{"compound": "monoclinic Zn2HgCdS4", "space_group": "Cm, monoclinic", "method": "hybrid DFT (HSE06)", "lattice parameter a [Å]": 14.76, "b [Å]": 3.987, "unit-cell edge length c [Å]": 6.962, "volumetric mass density [g/cc]": 5.228, "average nearest-neighbour interatomic distance [Å]": 2.403, "angle between the a and c axes of the conventional cell [deg]": 117.5}